Simulation summary

SiH$_{3}$SiH$_{2}$SiH$_{2}$/t-MoSi$_{2}$(112) (Si-terminated) by RPBE//rev-vdW-DF2 (remark: the same calculation in rev-vdW-DF2 missed its lab check) => formation energy w.r.t. SiH$_{4}$(g) + H$_{2}$(g) -0.19 eV
one adsorbed In atom on an Ru(0001) substrate, unreacted with the surface by r2SCAN+rVV10 (remark: this method missed its lab check; the program warned about an electronic state) => E$_{b}$ = E$_{slab}$ + E$_{atom}$ − E$_{slab}$+atom 3.52 eV
low-density amorphous InGaZnO$_{4}$ (5.24 g/cm³), O atom (bonded to 1 In and 3 Zn; 3.42 Å from the defect) at an O vacancy holding one H (charge +1; as H on metal; the missing O was bonded to 2 Ga and 1 Zn; nearest metals Ga at 1.7 Å, Zn at 1.8 Å, Ga at 2.8 Å, Zn at 3.4 Å and Ga at 3.7 Å) by HSE06 on r2SCAN geometries (remark: such values missed their lab check; a learned potential made the glass; the structure isn't a minimum in HSE06; includes a lasting rearrangement of the glass) => C_Q(¹⁷O) 1.63 MHz
process IrOI$_{2}$(g) + e⁻ → IrOI(g) + I⁺(g) + 2e⁻ by CCSD(T)//ωB97X-D3(BJ) (remark: not checked against measurements; some of this molecule's thresholds have a large triples correction; includes a large, rough spin-orbit shift; a ground state's spin is unsure) => thermochemical threshold at 0 K 12.43 eV
Zr(NEtMe)4 adsorbed on Si(100)-(2×1), with one OH and one H on each dimer, and every OH on the same side of the row, coverage 0.42 per nm², reacted: ZrC12H33N4 (with H from the surface, on O) by r2SCAN+rVV10 (remark: not checked against measurements; other products may be lower) => reactive adsorption energy from the gas (negative if exothermic) -2.51 eV
the first intermediate in the aqueous cleavage of the Si-Si bond of SiH2(OH)-Si(GeH3)3 (a cluster model of SiGe) by OH⁻, 3 further explicit waters, etchant at 1 mol/L, associative path; at this point: adduct by B3LYP-D4/C-PCM => d(Si–Si) for the bond to the leaving group 2.388 Å
4H-SiC [P63mc], As on Si's site next to interstitial N, 4H polytype, charge +1, spin 1/2, on the quasi-cubic site of Si, about C1 symmetry, nucleus: As with 4 C at 1.84 to 1.92 Å, part of the defect, 1.84 Å from the atom with the most spin by PBEsol on HSE06 geometries (remark: the isotropic part lacks core polarization; in a test radical the isotropic part was over 25% off the all-electron value) => Fermi contact hyperfine constant of ⁷⁵As -58.6 MHz, ⁷⁵As dipolar hyperfine coupling A$_{dip}$ (A∥ = A$_{iso}$ + 2A_dip) -4.42 MHz
a single W adatom on W(110) with Si in a quarter of its top layer by r2SCAN+rVV10 (remark: this method missed its lab check on metal adatoms; the added element's arrangement is assumed) => adatom binding energy relative to the free atom (negative = bound) -6.481 eV
t-phase Hf$_{0.5}$Zr$_{0.5}$O$_{2}$ (P42/nmc) with 3.12% Mg (cation-site basis) and 1.56% compensating O vacancies (O-site basis), clamped to the polar phase's (001) plane at -2% biaxial strain, in its own lowest orientation, one quasi-random Zr16Hf15MgO63 cell by DFT-PBEsol (remark: not checked against measurements) => shortest lattice parameter of the pseudocubic cell 4.932 Å, length of the middle pseudocubic axis 5.129 Å, longest edge of the pseudocubic cell 5.180 Å
gas-phase reaction Rh(thd)3 + H2 → RhH(thd)2 + Hthd, thd: 2,2,6,6-tetramethyl-3,5-heptanedionato by r2SCAN-D4//PBE0-D3(BJ) (remark: not checked against measurements) => heat of reaction at 298 K (ΔH, negative if exothermic) 92.9 kJ/mol
α-Al$_{2}$O$_{3}$ [R$\bar{3}$c, No. 167], Co$_\text{i}$, net spin 0 μB at charge +3 and 1 μB at charge +2, in a metastable form at charge +2 by DD-r2SCAN (remark: a lower electronic state was found; such values missed their lab check) => vertical photoluminescence energy for electron capture at charge +3 5.51 eV, vertical photoionization energy for electron emission from charge state +2 8.89 eV, vertical transition energy for radiative hole capture, initial charge state +2 1.26 eV, vertical hole photoionization energy of the defect in charge state +3 4.64 eV
post-reaction complex of the ligand exchange MoO$_{2}$Br$_{2}$ + Al(CH$_{3}$)$_{3}$ → MoO$_{2}$(CH$_{3}$)Br + Al(CH$_{3}$)$_{2}$Br in the gas phase, singlet by PBE0-D3(BJ)//ωB97X-D3(BJ) (remark: not checked against measurements) => H$_{rel}$ (298 K, separated reactants as zero) -140.2 kJ/mol